Simulation summary

Co2InNi2ScSn2 [P-4m2, no. 115], (101) face | DFT-r2SCAN | surface formation energy: 1.24 J/m²